| compound | system | theory | remark | initial-state In 1s binding-energy shift (relative to its element's mean in the defect-free film) [eV] | initial-state In 1s binding-energy shift (relative to the same atom without the defect) [eV] |
|---|---|---|---|---|---|
| a-InGaZnO4 (low density, 5.53 g/cc) | In atom (bonded to 5 O; to 6 O without the defect; 2.52 Å from the defect) at an O vacancy (charge +2; the missing O was bonded to 1 In, 2 Ga and 1 Zn; nearest metals Ga at 2.1 Å, Ga at 2.2 Å, In at 2.5 Å, Zn at 2.8 Å and Ga at 3.7 Å) | r2SCAN meta-GGA | not checked against measurements; a learned potential made the glass; without the cell's charged background, about 0.2 eV higher per unit of positive charge; with the core hole its sign may differ | 0.22 | 0.14 |